1. MnSb₄Se₇ (C2/m): DFT (PBEsol) (remark: not the ground state) highest spin magnetic moment among all atomic sites 4.216 Bohr magnetons